First-principles data

With rev-vdW-DF2, we obtain for the band of the bend of OH bonded to Si (mixed with the motion of the slab's own bonds; the 3rd highest in wavenumber of 3 such; one mode per cell) at the reacting site after the step O-H* + O-MoCl4* → (O)2MoCl3* + HCl (earlier: MoCl5 binds at O-H and loses Cl as HCl) on a-SiO2 (4.1 OH/nm²) (lateral cell size 1.5 nm²) (remark: not checked against measurements; one small patch, and a learned potential made the glass; another conformer than in r2SCAN+rVV10; the product may have lower forms) an IR band intensity per simulation cell (electric field along the surface normal) of 2.9 km/mol.
Calculations on the band of the wag of NH2 bonded to Hf and Si (one mode per cell) at the reacting site before the step N-Hf(NH2)(NEtMe)2* + NH3 → N-Hf(NH2)2(NEtMe)* + HNEtMe (earlier: Hf(NEtMe)4 binds at N-H and loses NEtMe as HNEtMe, then NH3 replaces the grafted group's NEtMe with NH2, releasing HNEtMe) on β-Si3N4(0001) functionalized with NH2 at 6.0/nm² and NH at 6.0/nm² (lateral cell size 1.5 nm²) with DFT-PBEsol (remark: not checked against measurements; rough, from few k-points) yield a total in-plane IR intensity per cell (both components added) of 260 km/mol.
Calculations on the band of the rock of CH3 bonded to Ru and Si (the 2nd highest in wavenumber of 3 such; one mode per cell) at the reacting site before the step SiMe3* → SiMe2* + Me* (earlier: SiMe3(NMe2) dissociates at its bond to NMe2) on bare Ru(0001) (1.0 nm² cell) with r2SCAN+rVV10 (remark: not checked against measurements) yield an IR band intensity per simulation cell (electric field along the surface normal) of 0.0 km/mol.
With DFT-PBEsol, we obtain for the band of the bend of SiH bonded to two Si and Sn (the lower in wavenumber of 2 such; one mode per cell) at the reacting site after the step H* + H* → H2(g) (at neighbouring atoms of two dimers in one row (Si-H and Sn-H)) on Si(001)-(2×1) surface covered with adsorbed hydrogen (lateral cell size 2.4 nm²) (remark: not checked against measurements; the product may have lower forms; rough, from few k-points) a total in-plane IR intensity per cell (both components added) of 140 km/mol.
With r2SCAN+rVV10, we obtain for the band of the antisymmetric C-H stretch of CH3 bonded to Al (2 modes per cell) at the reacting site after the step O-H* + AlMe3 → O-AlMe2* + CH4 on hydroxylated m-HfO2(-111) with 2.3 terminal and 2.3 bridging OH groups per nm² (lateral cell size 1.3 nm²) (remark: not checked against measurements; the product may have lower forms) an IR band intensity per simulation cell (electric field along the surface normal) of 9.7 km/mol.
Calculations on the band of the skeletal bend at N bonded to two C and Ge (mixed with the motion of the slab's own bonds; skeletal bend at Ge bonded to three Ge and N; the lower in wavenumber of 2 such; one mode per cell) at the reacting site after the step Ge-H* + Hf(NEtMe)4 → Ge-NEtMe* + HfH(NEtMe)3 on 2×1-reconstructed (100) face of germanium with one hydrogen atom chemisorbed on every dimer atom (lateral cell size 1.3 nm²) with rev-vdW-DF2 (remark: not checked against measurements; the product may have lower forms) yield an IR band intensity per simulation cell (electric field along the surface normal) of 0.0 km/mol.
With rev-vdW-DF2, we obtain for the band of the antisymmetric C-H stretch of CH3 bonded to C (the lower in wavenumber of 2 such; 2 modes per cell) at the reacting site after the step Ru(dmbd)(CO)3 → Ru(dmbd)(CO)2* + CO* (dmbd = 2,3-dimethylbutadiene) on clean (110) surface of tungsten (lateral cell size 1.1 nm²) (remark: not checked against measurements; the product may have lower forms) an IR band intensity per simulation cell (electric field along the surface normal) of 11 km/mol.
Calculations on the band of the O-H stretch of hydrogen-bonded OH bonded to Ga and In (one mode per cell) at the reacting site after the step O-H* + O-MoO2Cl* → (O)2MoO2* + HCl (earlier: MoO2Cl2 binds at O-H and loses Cl as HCl) on a-InGaZnO4 (6.9 OH/nm²) (lateral cell size 1.2 nm²) with DFT-PBEsol (remark: not checked against measurements; one small patch, and a learned potential made the glass; the product may have lower forms) yield an IR band intensity per simulation cell (electric field along the surface normal) of 79 km/mol.
Calculations on the band of the antisymmetric C-H stretch of CH3 bonded to N (the highest in wavenumber of 3 such; 2 modes per cell) at the reacting site after the step Ti(NMe2)4 → Ti(NMe2)3* + NMe2* on clean (111) surface of iridium (lateral cell size 1.0 nm²) with r2SCAN+rVV10 (remark: not checked against measurements; the product may have lower forms) yield an IR band intensity per simulation cell (electric field along the surface normal) of 0.4 km/mol.
Calculations on the band of the antisymmetric Ti-Cl stretch of Cl bonded to Rh and Ti (one mode per cell) at the reacting site before the step TiCl3* → TiCl2* + Cl* (earlier: TiCl4 dissociates at its bond to Cl) on bare Rh(111) (1.0 nm² cell) with rev-vdW-DF2 (remark: not checked against measurements) yield an IR band intensity per simulation cell (electric field along the surface normal) of 0.0 km/mol.
With r2SCAN+rVV10, we obtain for the band of the bend of OH bonded to two Al (the 3rd highest in wavenumber of 4 such; one mode per cell) at the reacting site after the step O-H* + MoF6 → O-MoF5* + HF on hydroxylated α-Al2O3(0001) slab bearing 15.3 bridging OH per square nanometer of surface (lateral cell size 1.4 nm²) (remark: not checked against measurements; the product may have lower forms) an IR band intensity per simulation cell (electric field along the surface normal) of 17 km/mol.
Calculations on the band of the symmetric Mo-O stretch of OH bonded to three Mo (one mode per cell) at the reacting site after the step H2O → OH* + H* (H2O dissociates at a bond to H) on clean (110) surface of molybdenum (lateral cell size 1.1 nm²) with DFT-PBEsol (remark: not checked against measurements; the product may have lower forms) yield an IR band intensity per simulation cell (electric field along the surface normal) of 0.4 km/mol.
Calculations on the band of the Hf-N stretch of NH2 bonded to Hf (mixed with the antisymmetric Al-N stretch of NH bonded to three Al; one mode per cell) at the reacting site before the step N-H* + N-Hf(NH2)3* → (N)2Hf(NH2)2* + NH3 (earlier: HfCl4 binds at N-H and loses Cl as HCl, then NH3 replaces the grafted group's Cl with NH2, releasing HCl (three times)) on (10-10) surface of AlN with one NH2 group bonded to each outermost aluminum and one hydrogen atom to each outermost nitrogen (lateral cell size 0.9 nm²) with rev-vdW-DF2 (remark: not checked against measurements; less sure, as it couples to atoms that were held) yield an IR band intensity per simulation cell (electric field along the surface normal) of 4.3 km/mol.
With rev-vdW-DF2, we obtain for the band of the bend of OH bonded to three Mg (mixed with the bend of OH bonded to Hf and three Mg; the 4th highest in wavenumber of 4 such; 6 modes per cell) at the reacting site after the step O-H* + Hf(NMe2)4 → O-Hf(NMe2)3* + HNMe2 on hydroxylated MgO(111) with 13.1 bridging OH groups per nm² (lateral cell size 0.9 nm²) (remark: not checked against measurements; the product may have lower forms; less sure, as it couples to atoms that were held) an IR band intensity per simulation cell (electric field along the surface normal) of 28 km/mol.
Calculations on the band of the O-H stretch of weakly hydrogen-bonded OH bonded to Zr (one mode per cell) at the reacting site after the step O-HfCl3* + H2O → O-HfCl2(OH)* + HCl (earlier: HfCl4 binds at O-H and loses Cl as HCl) on hydroxyl-covered monoclinic ZrO2(-111) with 4.5 bridged OH groups per nm² (lateral cell size 1.3 nm²) with r2SCAN+rVV10 (remark: not checked against measurements; the product may have lower forms) yield an IR band intensity per simulation cell (electric field along the surface normal) of 17 km/mol.